{"formula": "Co3NiGa2", "sg": "#164", "xc": "PET-OMat-S (machine-learned potential)", "E_form [eV per atom]": -0.2}
{"formula": "PuPb", "sg": "Cmmm", "xc": "LDA", "E_form [eV per atom]": -0.2}
{"formula": "C6H17AsN2O5", "sg": "P-1", "xc": "r²SCAN", "remark": "doubtful: it includes the strain energy of another functional's geometry", "E_form [eV per atom]": -0.5}
{"formula": "Ru2Pt4CoCu", "sg": "#21", "xc": "r²SCAN", "remark": "doubtful: it includes the strain energy of another functional's geometry", "E_form [eV per atom]": 0.0}
{"formula": "PbGe4S3Te2", "sg": "#107", "xc": "rSCAN", "remark": "doubtful: it includes the strain energy of another functional's geometry", "E_form [eV per atom]": -0.2}
{"formula": "NiAg2CuAl4", "sg": "#156", "xc": "HSE06", "remark": "doubtful: it includes the strain energy of another functional's geometry", "E_form [eV per atom]": -0.2}
{"formula": "Zr3Si5C8", "sg": "#156", "xc": "MACE-MPA-0 (machine-learned potential)", "E_form [eV per atom]": 0.1}
{"formula": "ScTiNO2", "sg": "Imma", "xc": "HSE06", "E_form [eV per atom]": -2.7}
{"formula": "MgZn4S2Se3", "sg": "#160", "xc": "r²SCAN", "E_form [eV per atom]": -1.0}
{"formula": "Zr3Co4Ge4", "sg": "#71", "xc": "PET-OMat-S (machine-learned potential)", "E_form [eV per atom]": -0.7}
{"formula": "cubic perovskite PbZrO3", "xc": "LDA", "E_form [eV per atom]": -2.7}
{"formula": "Ce2CuO4", "sg": "I4/mmm", "xc": "MACE-MPA-0 (machine-learned potential)", "E_form [eV per atom]": -2.8}
{"formula": "WCr2PtP", "sg": "#123", "xc": "LDA", "remark": "doubtful: it includes the strain energy of another functional's geometry", "E_form [eV per atom]": 0.7}
{"formula": "Mg2ScBiO6", "sg": "R3", "xc": "PBEsol", "E_form [eV per atom]": -2.4}
{"formula": "PuSb", "sg": "P63/mmc", "experiment": "PuSb (Fm-3m): formation enthalpy -150 kJ/mol (298 K)", "xc": "MACE-MPA-0 (machine-learned potential)", "E_form [eV per atom]": -0.6}
{"formula": "Ni3AgSn2Bi", "sg": "#8", "xc": "MACE-MPA-0 (machine-learned potential)", "E_form [eV per atom]": 0.0}
{"formula": "CsRbOsO4", "sg": "#82", "case": "I-4 site ordering, fraction of unlike pairs = 78%", "xc": "SevenNet-l3i5 (machine-learned potential)", "E_form [eV per atom]": -1.3}
{"formula": "KAuF4", "sg": "#123", "xc": "r²SCAN", "E_form [eV per atom]": -1.7}
{"formula": "La2PdAl", "sg": "#123", "xc": "OFR2", "E_form [eV per atom]": -0.5}
{"formula": "α-V2O5", "sg": "Pmmn", "experiment": "formation enthalpy -1551 kJ/mol (orthorhombic, 298 K)", "xc": "r²SCAN", "remark": "doubtful: it includes the strain energy of another functional's geometry", "E_form [eV per atom]": -2.4}
{"formula": "Na2SrSiSe4", "sg": "#121", "xc": "MS2", "remark": "doubtful: it includes the strain energy of another functional's geometry", "E_form [eV per atom]": -1.2}
{"formula": "YO2", "sg": "#225", "xc": "PBEsol", "E_form [eV per atom]": -2.8}
{"formula": "VN2S6", "sg": "#146", "xc": "LDA", "remark": "doubtful: it includes the strain energy of another functional's geometry", "E_form [eV per atom]": -0.1}
{"formula": "DyCuPb", "sg": "#186", "xc": "r²SCAN", "E_form [eV per atom]": -0.5}
{"formula": "Mg3CoAu2", "sg": "#123", "xc": "PET-OMat-S (machine-learned potential)", "E_form [eV per atom]": -0.3}
{"formula": "C11H24Cl6Al2Te2", "sg": "#2", "xc": "PET-MAD-S 1.6 (machine-learned potential)", "remark": "doubtful: it includes the strain energy of another functional's geometry", "E_form [eV per atom]": -0.4}
{"formula": "RuNiCu9Al", "sg": "#156", "xc": "BLYP", "remark": "doubtful: it includes the strain energy of another functional's geometry", "E_form [eV per atom]": 0.1}
{"formula": "Zr3Ga4", "sg": "#71", "xc": "SOGGA11", "E_form [eV per atom]": -0.6}
{"formula": "Ti3CrC4", "sg": "R-3m", "xc": "PBEsol", "E_form [eV per atom]": -0.7}
{"formula": "Y4CPb2", "sg": "#139", "xc": "SevenNet-l3i5 (machine-learned potential)", "E_form [eV per atom]": -0.6}
{"formula": "PbCd2ZnSe4", "sg": "#8", "xc": "MACE-MPA-0 (machine-learned potential)", "E_form [eV per atom]": -0.6}
{"formula": "W2MoSiC4", "sg": "#156", "case": "P3m1 site ordering, fraction of unlike pairs = 30%", "xc": "PET-MAD-S 1.6 (machine-learned potential)", "E_form [eV per atom]": 0.3}